Simulation summary

[DFT-r2SCAN] Sc2CoRh (space group P4/mmm): wavelength of the reflectance dip = 540 nm, dip reflectivity R_dip = 40 %
[DFT-r2SCAN] ScPt2B (space group P6_222): wavelength of the reflectance dip = 410 nm, dip reflectivity R_dip = 42 %
[r²SCAN+rVV10] La3ScSb2 (space group Immm): wavelength of the reflectance dip = 580 nm, dip reflectivity R_dip = 36 %
[DFT-r2SCAN] TaCo4Al3 (space group I4/mmm): wavelength of the reflectance dip = 560 nm, dip reflectivity R_dip = 44 %
[r²SCAN+rVV10] La5GeBi4 (space group I4/m): wavelength of the reflectance dip = 530 nm, dip reflectivity R_dip = 32 %
[r²SCAN+rVV10] Cs2PdAuBr6 (space group I4/mmm): wavelength of the reflectance dip = 410 nm, dip reflectivity R_dip = 4 %
[DFT-r2SCAN] SrHfZr2N4 (space group R3m): wavelength of the reflectance dip = 480 nm, dip reflectivity R_dip = 12 %
[DFT-r2SCAN] BaSrAgGe3 (space group Fmmm): wavelength of the reflectance dip = 410 nm, dip reflectivity R_dip = 38 %
[r²SCAN+rVV10] MgInBi (space group Pnma): wavelength of the reflectance dip = 480 nm, dip reflectivity R_dip = 56 %
[DFT-r2SCAN] SrAuGa6 (space group P4/mmm): wavelength of the reflectance dip = 620 nm, dip reflectivity R_dip = 54 %
[DFT-r2SCAN] BaNiCuP2 (space group I-4m2): wavelength of the reflectance dip = 470 nm, dip reflectivity R_dip = 26 %
[DFT-r2SCAN] Sc3ZrCu4 (space group P4/mmm): wavelength of the reflectance dip = 460 nm, dip reflectivity R_dip = 31 %
[DFT-r2SCAN] AgZnAl2 (space group P4mm): wavelength of the reflectance dip = 630 nm, dip reflectivity R_dip = 75 %
[DFT-r2SCAN] CoTi2S4 (space group Fd-3m): wavelength of the reflectance dip = 560 nm, dip reflectivity R_dip = 27 %
[DFT-r2SCAN] Sc3Pd2CuAl3 (space group P-62m): wavelength of the reflectance dip = 690 nm, dip reflectivity R_dip = 57 %
[DFT-r2SCAN] ScAg3Au (space group Cm): wavelength of the reflectance dip = 420 nm, dip reflectivity R_dip = 46 %
[DFT-r2SCAN] Cu3ZnTe4 (space group P-43m): wavelength of the reflectance dip = 530 nm, dip reflectivity R_dip = 6 %
[DFT-r2SCAN] Sc4IrPd3 (space group P4/mmm): wavelength of the reflectance dip = 420 nm, dip reflectivity R_dip = 24 %
[DFT-r2SCAN] ordered Mg3In0.8Ga0.2 (space group P4/mmm): wavelength of the reflectance dip = 520 nm, dip reflectivity R_dip = 79 %
[DFT-r2SCAN] CrPdAl2 (space group P4/mmm): wavelength of the reflectance dip = 530 nm, dip reflectivity R_dip = 45 %
[DFT-r2SCAN] Ti4CP2 (space group Pbam): wavelength of the reflectance dip = 440 nm, dip reflectivity R_dip = 39 %
[DFT-r2SCAN] MgHfNiPt (space group F-43m): wavelength of the reflectance dip = 520 nm, dip reflectivity R_dip = 36 %
[DFT-r2SCAN] Sr2Au6Ge3 (space group P-62m): wavelength of the reflectance dip = 430 nm, dip reflectivity R_dip = 41 %
[DFT-r2SCAN] TiCu4Al (space group Cmmm): wavelength of the reflectance dip = 440 nm, dip reflectivity R_dip = 49 %
[DFT-r2SCAN] Y4Ru3 (space group I-43m): wavelength of the reflectance dip = 480 nm, dip reflectivity R_dip = 43 %
[DFT-r2SCAN] AgMnOTe (space group P4/nmm): wavelength of the reflectance dip = 620 nm, dip reflectivity R_dip = 14 %
[r²SCAN+rVV10] La2YCoBi (space group P4/mmm): wavelength of the reflectance dip = 490 nm, dip reflectivity R_dip = 42 %
[r²SCAN+U] SrAmVO4 (space group I4mm): wavelength of the reflectance dip = 700 nm, dip reflectivity R_dip = 3 %
[DFT-r2SCAN] Ba2SrLaO4 (space group P2/m): wavelength of the reflectance dip = 550 nm, dip reflectivity R_dip = 2 %
[DFT-r2SCAN] Ca6In5Ga (space group Cmmm): wavelength of the reflectance dip = 500 nm, dip reflectivity R_dip = 48 %
[DFT-r2SCAN] Ba2PdPt2 (space group Immm): wavelength of the reflectance dip = 460 nm, dip reflectivity R_dip = 41 %
[DFT-r2SCAN] Sr4Zn3In (space group I4/mmm): wavelength of the reflectance dip = 740 nm, dip reflectivity R_dip = 57 %